Calculated properties

[one-shot HSE06 on r2SCAN+rVV10 orbitals and geometries] free-standing (110) slab of monoclinic (P21/c) ZrO2 with 8 cation layers, with 3 HCl taken up on each face per 39 Å² cell (remark: not checked against measurements; sensitive to the arrangement of H; the k-mesh can miss a band edge): EA (bulk band edge, mean of both faces) = 4.26 eV
[HSE06 on r2SCAN+rVV10 geometries] free-standing (100) slab of monoclinic (P21/c) HfO2 with 6 cation layers, with 1 NH3 taken up on each face per 27 Å² cell (remark: not checked against measurements; sensitive to the arrangement of H; the k-mesh can miss a band edge): EA (bulk band edge, mean of both faces) = 0.91 eV
[one-shot HSE06 on r2SCAN+rVV10 orbitals and geometries] self-supporting (112)-cut sheet of tetragonal anatase (I41/amd) TiO2 made up of 10 layers of cations, bare (remark: not checked against measurements; one-shot gaps come out too wide in this compound; the k-mesh can miss a band edge): EA (bulk band edge, mean of both faces) = 4.81 eV
[one-shot HSE06 on r2SCAN+rVV10 orbitals and geometries] a free-standing (110) film of 6 cation layers cut from tetragonal (P42/nmc) Hf0.5Zr0.5O2, indexed on a 3.6 × 3.6 × 5.2 Å cell, Hf and Zr in alternate planes, with 1 HCl taken up on each face per 26 Å² cell (remark: not checked against measurements; it may have no barrier to the lower form; sensitive to the arrangement of H; only metastable; the k-mesh can miss a band edge): EA (bulk band edge, mean of both faces) = 2.45 eV
[r2SCAN+rVV10] a free-standing (01-12) film of 8 cation layers cut from α (corundum, R-3c) Al2O3, indexed on a 4.8 × 4.8 × 13.0 Å cell, with 1 HF taken up on each face per 24 Å² cell (remark: not checked against measurements; sensitive to the arrangement of H; the k-mesh can miss a band edge): EA (bulk band edge, mean of both faces) = 1.51 eV
[one-shot HSE06 on r2SCAN+rVV10 orbitals and geometries] 6-cation-layer α-Ga2O3(11-20) slab (corundum, R-3c) in vacuum, indexed on a 5.0 × 5.0 × 13.4 Å cell, with 4 H2O taken up on each face per 39 Å² cell (remark: not checked against measurements; some molecules are loosely bound and turn easily; sensitive to the arrangement of H; the k-mesh can miss a band edge): electron affinity (EA) from the bulk conduction band minimum, higher-vacuum-level face = 3.54 eV, depth of the bulk conduction band minimum below vacuum on the lower-vacuum-level side = 3.51 eV
[HSE06 on r2SCAN+rVV10 geometries] free-standing wurtzite (P6_3mc) AlN(10-10) slab with 2 cation layers, bare (remark: not checked against measurements; it may have no barrier to the lower form; only metastable; the k-mesh can miss a band edge): EA (bulk band edge, mean of both faces) = 1.05 eV